Simulation summary

At the DFT-PBEsol level, a single W adatom on Cu(100) with In in a quarter of its top layer (remark: not checked against measurements; the adatom is metastable, as it's lower once it enters or rearranges the surface; it may sink or react before it hops; functionals disagree on its spin; the added element's arrangement is assumed) shows an adatom migration barrier for hopping in the most favourable direction of 0.645 eV and an exchange diffusion barrier with a surface atom of 0.100 eV.